Calculated properties

formula & symmetry & case & functional & result \\
\hline
Cs2TlCl5 & I4mm & - & r2SCAN & threshold energy for strong absorption (10 per micrometer) 3.251 eV; reflectivity R(λ = 589 nm) 8.631 %; optical constant n at 589 nm 1.832; extinction coefficient k at 589 nm 0.000; optical constant n at 193 nm 1.783; extinction coefficient k at 193 nm 0.043 \\
orthorhombic TaReTe₄ & No. 51 & - & r2SCAN+rVV10 & threshold energy for strong absorption (10 per micrometer) 1.104 eV; reflectivity R(λ = 589 nm) 40.88 %; optical constant n at 589 nm 4.167; extinction coefficient k at 589 nm 1.222; optical constant n at 193 nm 1.537; extinction coefficient k at 193 nm 2.146 \\
monoclinic Cu₂HgSiSSe₃ & No. 8 & - & mBJ & threshold energy for strong absorption (10 per micrometer) 1.791 eV; reflectivity R(λ = 589 nm) 25.81 %; optical constant n at 589 nm 2.911; extinction coefficient k at 589 nm 0.631; optical constant n at 193 nm 2.208; extinction coefficient k at 193 nm 1.534 \\
YScO3 & Pnma & -3% uniaxial strain along [001], other dimensions held & HSE12s & threshold energy for strong absorption (10 per micrometer) 7.132 eV; reflectivity R(λ = 589 nm) 10.82 %; optical constant n at 589 nm 1.981; extinction coefficient k at 589 nm 0.000; optical constant n at 193 nm 2.421; extinction coefficient k at 193 nm 0.000 \\
orthorhombic HfO₃ & No. 63 & +0.5% biaxial strain in the (010) plane & rev-vdW-DF2 & threshold energy for strong absorption (10 per micrometer) 5.585 eV; reflectivity R(λ = 589 nm) 12.91 %; optical constant n at 589 nm 2.122; extinction coefficient k at 589 nm 0.000; optical constant n at 193 nm 2.954; extinction coefficient k at 193 nm 0.548 \\
hexagonal TlCuSe & No. 194 & - & HSE12 & threshold energy for strong absorption (10 per micrometer) 2.366 eV; reflectivity R(λ = 589 nm) 32.54 %; optical constant n at 589 nm 3.643; extinction coefficient k at 589 nm 0.209; optical constant n at 193 nm 1.837; extinction coefficient k at 193 nm 2.074 \\
Li4ZrS4 & I-42m & - & HSE06 & threshold energy for strong absorption (10 per micrometer) 4.490 eV; reflectivity R(λ = 589 nm) 12.90 %; optical constant n at 589 nm 2.121; extinction coefficient k at 589 nm 0.000; optical constant n at 193 nm 2.110; extinction coefficient k at 193 nm 1.115 \\
cubic CsSbN₂ & No. 227 & - & PBEsol & threshold energy for strong absorption (10 per micrometer) 1.993 eV; reflectivity R(λ = 589 nm) 23.98 %; optical constant n at 193 nm 2.275; extinction coefficient k at 193 nm 1.050; lowest Γ-point phonon frequency excluding acoustic modes (imaginary reported as negative) -239.7 cm^-1 \\
orthorhombic Bi₂TeO₆ & No. 64 & - & N12-SX & threshold energy for strong absorption (10 per micrometer) 4.215 eV; reflectivity R(λ = 589 nm) 15.13 %; optical constant n at 589 nm 2.273; extinction coefficient k at 589 nm 0.000; optical constant n at 193 nm 2.920; extinction coefficient k at 193 nm 1.170 \\
hexagonal MgSnSSe & No. 186 & on the lattice of CdSnSSe & r2SCAN+rVV10 & threshold energy for strong absorption (10 per micrometer) 2.310 eV; reflectivity R(λ = 589 nm) 27.80 %; optical constant n at 589 nm 3.208; extinction coefficient k at 589 nm 0.256; optical constant n at 193 nm 1.759; extinction coefficient k at 193 nm 1.401 \\
BaSc2Te4O12 & P-1 & - & HSE06 & threshold energy for strong absorption (10 per micrometer) 5.038 eV; reflectivity R(λ = 589 nm) 10.30 %; optical constant n at 589 nm 1.945; extinction coefficient k at 589 nm 0.000; optical constant n at 193 nm 2.423; extinction coefficient k at 193 nm 0.799 \\